Computed values

SrCdVO4 [I4mm] by PET-OMat-S (machine-learned potential) (remark: doubtful: it relaxed to a cell whose proportions differ from the given one's by over 8%) -> wavenumber of the lowest-lying optical phonon at the Brillouin zone centre (negative if imaginary) -66.55 cm^-1
TiW [Cmmm], under uniaxial strain of +2.4% in the [001] direction by DFT (PBE) -> wavenumber of the lowest-lying optical phonon at the Brillouin zone centre (negative if imaginary) 140.1 cm^-1